Simulation summary

Task: estimate the binary-encounter-Bethe (BEB) theory on G0W0 levels//ωB97X-D3(BJ) result for gaseous Zn(NEtMe)2 (name: bis(ethylmethylamido)zinc) (remark: not checked against measurements).
Answer: total electron-impact ionization cross section Q_ion(50 eV) 24.1 Å², total electron-impact ionization cross section Q_ion(70 eV) 25.7 Å², total electron-impact ionization cross section Q_ion(100 eV) 25.3 Å², total electron-impact ionization cross section Q_ion(200 eV) 20.7 Å², total electron-impact ionization cross section Q_ion(500 eV) 12.6 Å² and total electron-impact ionization cross section Q_ion(1000 eV) 7.80 Å²

Q: What does binary-encounter-Bethe (BEB) theory on Hartree-Fock orbitals with an ωB97M-V threshold give for gaseous Te(NHMe)(NEtMe) (name: (ethylmethylamido)(methylamido)tellurium) (remark: not checked against measurements)?
A: The total electron-impact ionization cross section Q_ion(50 eV) is 19.3 Å², the total electron-impact ionization cross section Q_ion(70 eV) is 20.2 Å², the total electron-impact ionization cross section Q_ion(100 eV) is 19.5 Å², the total electron-impact ionization cross section Q_ion(200 eV) is 15.2 Å², the total electron-impact ionization cross section Q_ion(500 eV) is 8.82 Å² and the total electron-impact ionization cross section Q_ion(1000 eV) is 5.32 Å².

Task: estimate the binary-encounter-Bethe (BEB) theory on G0W0 levels//ωB97X-D3(BJ) result for gaseous RhCp(C2H4)(CO) (name: carbonyl(cyclopentadienyl)(ethylene)rhodium) (remark: not checked against measurements).
Answer: total electron-impact ionization cross section Q_ion(50 eV) 26.3 Å², total electron-impact ionization cross section Q_ion(70 eV) 27.8 Å², total electron-impact ionization cross section Q_ion(100 eV) 27.1 Å², total electron-impact ionization cross section Q_ion(200 eV) 21.7 Å², total electron-impact ionization cross section Q_ion(500 eV) 12.9 Å² and total electron-impact ionization cross section Q_ion(1000 eV) 7.84 Å²

Q: What does binary-encounter-Bethe (BEB) theory on G0W0 levels//ωB97X-D3(BJ) give for gaseous WO(NMe2)2 (name: bis(dimethylamido)oxotungsten) (remark: not checked against measurements)?
A: The total electron-impact ionization cross section Q_ion(50 eV) is 23.6 Å², the total electron-impact ionization cross section Q_ion(70 eV) is 24.8 Å², the total electron-impact ionization cross section Q_ion(100 eV) is 24.1 Å², the total electron-impact ionization cross section Q_ion(200 eV) is 19.1 Å², the total electron-impact ionization cross section Q_ion(500 eV) is 11.3 Å² and the total electron-impact ionization cross section Q_ion(1000 eV) is 6.83 Å².